Simulation summary

1. Ca$_2$LaTaO$_6$ (#7): r2SCAN strongest infrared line 332 cm-1, strongest infrared line's intensity 1047 km/mol, total infrared intensity 10119 km/mol, highest polar longitudinal frequency 755 cm-1
2. Ag$_3$AsO$_4$ (#15): r2SCAN strongest infrared line 768 cm-1, strongest infrared line's intensity 687 km/mol, total infrared intensity 3055 km/mol, highest polar longitudinal frequency 810 cm-1
3. Mg$_3$BiSb (#156): r²SCAN+rVV10 and r²SCAN strongest infrared line 124 cm-1, strongest infrared line's intensity 910 km/mol, total infrared intensity 2409 km/mol, highest polar longitudinal frequency 250 cm-1
4. Cs$_3$MgH$_5$ (#140): r2SCAN strongest infrared line 541 cm-1, strongest infrared line's intensity 5113 km/mol, total infrared intensity 13518 km/mol, highest polar longitudinal frequency 1266 cm-1